DFT results

Nb⁺ production in the gas phase through e⁻ + NbS → Nb⁺ + S + 2e⁻ was studied in CCSD(T)//ωB97X-D3(BJ) (remark: not checked against measurements; a large triples correction; an atom's spin-orbit lowering may be too small), where its 0 K thermochemical threshold energy equals 12.24 eV.

Within harmonic transition-state theory on RPBE//rev-vdW-DF2, the reaction of adsorbed RuCl₂(CO)₃ with adsorbed Al to form adsorbed RuCl(CO)₃ and adsorbed AlCl on the Al-terminated (100) facet of RuAl (remark: a lower minimum lies just before the saddle) is found to have a 200 °C forward rate constant per site at unit coverages, log10(k/s⁻¹) of 10.0, a 300 °C forward rate constant per site at unit coverages, log10(k/s⁻¹) of 10.4 and a 400 °C forward rate constant per site at unit coverages, log10(k/s⁻¹) of 10.7.

A Zn atom (bonded to 4 O; 3.71 Å from the defect) at an O vacancy (charge 0; the missing O was bonded to 2 Ga and 1 Zn; nearest metals Ga at 1.5 Å, Ga at 1.6 Å, Zn at 1.9 Å, Zn at 3.1 Å and Ga at 3.7 Å) in low-density a-InGaZnO₄ (ρ = 5.24 g/cm³) was studied in HSE06 on r2SCAN geometries (remark: such values missed their lab check; a learned potential made the glass), where its electric quadrupole interaction constant C_Q(⁶⁷Zn) equals 27.0 MHz.

a free pair of neutral gallium and lutetium atoms (zero of energy at infinitely separated atoms, lowest electronic state obtained) was studied in scalar-relativistic PBE0 (remark: not checked against measurements), where its V(r = 0.8 Å) equals 437.9 eV, its V(r = 0.9 Å) equals 264.8 eV, its V(r = 1 Å) equals 165.4 eV, its V(r = 1.1 Å) equals 105.3 eV, its V(r = 1.2 Å) equals 67.83 eV and its V(r = 1.3 Å) equals 44.24 eV.

LaAuIn (space group P-62m) (r2SCAN structure) was studied in LAK + Boltzmann transport with a constant mean free path (remark: the same calculation in r2SCAN missed its lab check; so anisotropic that a polycrystal's value can lie far from the mean), where its Hall carrier concentration nH at 295 K (from the magnitude of the mean RH) equals 0.834 ×10²² cm⁻³ and its Hall mobility at 295 K normalized to a 1 nm mean free path equals 2.65 cm²/Vs.

Within transition-state theory on rev-vdW-DF2//r2SCAN+rVV10, the etch step (*O)3GeF + HCl(g) → (*O)2GeClF + *OH (HCl breaking the Ge-O back bond; Ge in place of the reacting Si atom) on hydroxylated α-cristobalite SiO₂(101) (4.9 OH/nm², single silanols) (cell area 1.63 nm²) (remark: r2SCAN+rVV10 missed its lab check on barriers) is found to have a log₁₀ of the barrier-crossing rate (s⁻¹ per free site) from the gas phase at 25 °C and 1 Torr of -7.2, a log₁₀ of the barrier-crossing rate (s⁻¹ per free site) from the gas phase at 250 °C and 1 Torr of -3.0, a log₁₀ of the barrier-crossing rate (s⁻¹ per free site) from the gas phase at 600 °C and 1 Torr of -0.8, a log₁₀ of the surface reaction rate constant k (s⁻¹) from the adsorbed state at 25 °C of -1.5 and a log₁₀ of the surface reaction rate constant k (s⁻¹) from the adsorbed state at 250 °C of 4.0.

One Kr atom in phosphosilicate glass with one P to eight Si (modelled as Si32P4O74) (at one cell's lowest site, centred 3.29 Å from the nearest atom of the undisturbed glass, closest contact Kr to O 3.32 Å) was studied in rev-vdW-DF2 on r2SCAN+rVV10 geometries (remark: not checked against measurements; the glass is a bond-switching model), where its solution energy E_sol (gas-phase reference, negative = bound) equals -0.30 eV.

Within RPBE//rev-vdW-DF2, a (011)-oriented surface of rhodium silicide (space group No. 62) (outer planes as cut: Si2/Rh2/Rh2/Si2 at depths of 0.0/0.7/1.0/1.7 Å, axes: 5.6 × 3.1 × 6.4 Å) (remark: not checked against measurements) is found to have a specific surface energy of 1.29 J/m².

Within scalar-relativistic r2SCAN, a free pair of neutral osmium and bismuth atoms (lowest state identified, spin-unrestricted SCF) (remark: spin-contaminated, so the true ground state's may differ) is found to have a net number of unpaired electrons at 0.45 Å of 1, a net number of unpaired electrons at 2.2 Å of 1 and a net number of unpaired electrons at 2.4 Å of 1.

Within PBEsol, Re_Ru at an edge ⟨a⟩ dislocation with a prismatic glide plane in ruthenium metal (space group No. 194) (1/3⟨11-20⟩(11̄00) slip system, line direction ξ = [0001], 1 defect per 8.5 Å of line length) (remark: the same calculation in r2SCAN missed its lab check in other metals) is found to have a dislocation binding energy Eb (Eb > 0 means attraction) of 0.19 eV.

Within HSE06, Mo on the Be site in wurtzite beryllia (space group No. 186) is found to have a nearest-neighbour distance dNN of Mo (neighbour: O), charge +1 of 1.88 Å, a molybdenum displacement from the lattice site in the +1 charge state of 0.29 Å, a nearest-neighbour distance dNN of Mo (neighbour: O), charge 0 of 1.97 Å, a molybdenum displacement from the lattice site in the 0 charge state of 0.36 Å, a nearest-neighbour distance dNN of Mo (neighbour: O), charge -1 of 2.04 Å and a molybdenum displacement from the lattice site in the -1 charge state of 0.10 Å.

Within r2SCAN-D4//ωB97X-D3(BJ), the reactant complex of the gas-phase ligand exchange MoH2Cp2 + AlH3 → MoH3Cp + AlH2Cp (total electron spin 0) (remark: not checked against measurements) is found to have a relative enthalpy at 298 K (vs. separated reactants) of -96.7 kJ mol⁻¹.

Within optB88-vdW//rev-vdW-DF2, scission of surface-bound CCHCC into surface-bound CHC and C2 on Co(0001) (remark: the same calculation in rev-vdW-DF2 missed its lab check) is found to have a transition-state energy relative to the adsorbed reactant of 1.20 eV.

P63mc 4H-SiC with 1.56% substitution of Si by As (7.6×10²⁰ cm⁻³) (periodic supercell, dopant charge state q = 0, k site next to 4 C, undoped r2SCAN cell parameters, site point group 3m, SOC not included) was studied in HSE06 on r2SCAN geometries (remark: this method missed its lab check; another form is close in energy, and other methods may prefer it), where its calculated dopant-induced band-gap change ΔEg between host-derived band edges equals -0.044 eV.

O on N's site next to P on Si's site in beta-Si3N4 (space group P63/m) (charge +1, spin 1/2, on the N site with 3 Si at a mean 1.73 Å, about Cs symmetry, nucleus: N with 3 Si at 1.74 to 1.75 Å, 2.61 Å from the atom with the most spin) was studied in HSE06 (remark: this charge is never the stable one), where its principal component of A(¹⁴N) with the smallest absolute value equals 1.90 MHz, its ¹⁴N A-tensor eigenvalue of intermediate magnitude equals 1.92 MHz, its largest-magnitude principal component of the nitrogen-14 hyperfine interaction equals 11.1 MHz and its core contribution to A_iso(¹⁴N) equals -2.84 MHz.

The reaction Si-N + HBr → Si-Br + H-N of one molecule with one Si-N bond in amorphous SiCN:H with a hydrogen content of 39 at.% (simulation cell Si₃₆N₂₂C₂₈H₅₄) (one 1.79 Å bond screened for low product energy, nearest neighbours 4 N for the attacked Si and 3 Si for the leaving N, whose remaining bonds lie 112° and 127° from this one) was studied in r2SCAN+rVV10 (remark: this method missed its lab check on reaction energies; the glass is a bond-switching model), where its reaction Gibbs energy at 25 °C and 1 bar partial pressure of each gas equals -1.05 eV, its reaction Gibbs energy at 400 °C and 1 bar partial pressure of each gas equals -0.47 eV and its reaction Gibbs energy at 900 °C and 1 bar partial pressure of each gas equals 0.28 eV.

Within HSE06, B in an interstitial position in cristobalite-like germanium diselenide (space group No. 122) is found to have a nearest-neighbour distance dNN of B (neighbour: Se), charge 0 of 1.90 Å and a nearest-neighbour distance dNN of B (neighbour: Se), charge -1 of 1.90 Å.

single Ir adatom on a defect-free, free-standing h-BN monolayer was studied in rev-vdW-DF2 on r2SCAN+rVV10 geometries (remark: not checked against measurements; assumes that the spin changes freely), where its through-sheet diffusion barrier from where the atom lands equals 5.20 eV.

An O atom (bonded to 1 Ga and 3 Zn at 1.93 to 2.03 Å) in amorphous In-Ga-Zn oxide (In:Ga:Zn = 1:1:2) (defect-free, quenched sample 3) was studied in r2SCAN with semicore states (remark: such values missed their lab check; a learned potential made the glass; the sign means little, as η is near 1), where its ¹⁷O QCC (C_Q) equals 0.95 MHz.

Within LAK on r2SCAN geometries, an O atom (neighbours Ga at 1.91 Å (which has 3 O), Zn at 1.95 Å (4 O), Ga at 1.96 Å (5 O), Zn at 2.04 Å (4 O); 2.73 Å from the defect) at an O vacancy (charge +1; the missing O was bonded to 1 In, 1 Ga and 1 Zn; nearest metals Ga at 2.0 Å, Zn at 2.2 Å, In at 2.3 Å, In at 2.9 Å and Zn at 3.2 Å) in amorphous indium gallium zinc oxide with an atomic ratio of In:Ga:Zn = 2:1:3 (remark: a learned potential made the glass; this form is never the stable one in HSE06) is found to have a s-orbital spin population in the atom's PAW sphere of 0.005 electrons and a p-orbital spin population in the atom's PAW sphere of 0.046 electrons.

One NO molecule in Si₄₄N₆₂H₂₆ model of a-SiN:H with 20% hydrogen content (at the saddle point, passing through a ring of 9 Si and 9 N at one cell's bottleneck, centered 1.69 Å from the nearest atom of the glass before gas insertion, closest approach O to H 1.93 Å) was studied in r2SCAN+rVV10 (remark: the glass is a bond-switching model; the search can miss sites where the gas takes an electron or reacts; for the intact gas, which may also react with the glass), where its highest harmonic frequency of the guest (host atoms fixed) equals 1810 cm^-1, its 2nd highest harmonic frequency from the guest-only partial Hessian equals 350 cm^-1, its 3rd highest harmonic frequency from the guest-only partial Hessian equals 290 cm^-1, its 4th largest harmonic wavenumber of the guest species with the host immobilized equals 240 cm^-1 and its 5th largest harmonic wavenumber of the guest species with the host immobilized equals 170 cm^-1.

Within r2SCAN+rVV10, the polar Pca2₁ phase of HfO₂ with 6.25 cat.% Sc and compensating vacancies on 1.56% of O sites ((001) film, εxx = εyy = -1%, single SQS cell (Hf₃₀Sc₂O₆₃)) is found to have a cell volume per cation of 32.68 Å3, a d_polar, anion average, referenced to fluorite sites of 0.279 Å and an average biaxial film stress σf (compressive negative) of -4.9 GPa.

Within r²SCAN, interstitial Ru in a-C:H (36 at.% H) (Fermi energy at midgap) (remark: not checked against measurements; the glass is a bond-switching model) is found to have an energetically favoured charge state of 0.00 e.

Within scalar-relativistic MP2, a free pair of neutral neon and sulfur atoms (zero of energy at infinitely separated atoms, lowest electronic state obtained) (remark: not checked against measurements) is found to have a V(r = 2.4 Å) of 0.302 eV, a V(r = 2.6 Å) of 0.135 eV and a V(r = 2.8 Å) of 0.055 eV.